formula, case, functional, remark, "lg of the uptake rate on surface-oxidised Mo relative to that on SiO2, at 150 °C", "lg of the uptake rate on surface-oxidised Mo relative to that on SiO2, at 250 °C", "lg of the uptake rate on surface-oxidised Mo relative to that on SiO2, at 350 °C"
"MoO3 (amorphous, OH: 4.1 nm⁻², Mo native oxide model) vs SiO2 (amorphous, OH: 4.1 nm⁻²)", "initial uptake of tetraisopropoxohafnium with no inhibitor, precursor pressure of 10 Pa", transition-state theory on rev-vdW-DF2//r²SCAN+rVV10 (no better than guessing on published processes), "this method missed its lab check on sticking probabilities; first steps on ideal surfaces, not a film's selectivity; one patch of a glass that a learned potential made; the slab has a lower form; this approach missed its lab check on selectivity; uptake on oxidised Mo may be too high", 0.0, 0.0, 0.2